DFT results

compound  case  method  remark  initial-state O 1s core-level shift (CLS) from the mean O binding energy in the defect-free film [eV]  initial-state O 1s core-level shift (CLS) from the same atom's binding energy in the pristine structure [eV]
indium gallium oxide (amorphous, 1 In per 5 Ga)  O atom (neighbours Ga at 1.95 Å (which has 5 O), Ga at 2.01 Å (6 O), In at 2.07 Å (5 O), Ga at 2.26 Å (4 O); 2.57 Å from the defect) at interstitial H (charge -1; as H on metal; nearest metals Ga at 1.6 Å, In at 2.1 Å, Ga at 3.0 Å, Ga at 3.0 Å and Ga at 3.3 Å)  r²SCAN  not checked against measurements; a learned potential made the glass; usually not the lowest form at this charge; without the cell's charged background, about 0.2 eV higher per unit of positive charge; with the core hole its sign may differ  -0.66  -0.73